{"compound": "tetragonal Nb2Fe", "space_group": "I4/mmm", "method": "DFT-PBEsol", "volume [Å³ per atom]": 15.2}
{"compound": "cubic HfFeZn4", "space_group": "F-43m", "method": "hybrid DFT (HSE06)", "remark": "doubtful: the gap is so narrow that the bands may be crossed or inverted", "calculated band gap [eV]": 0.03}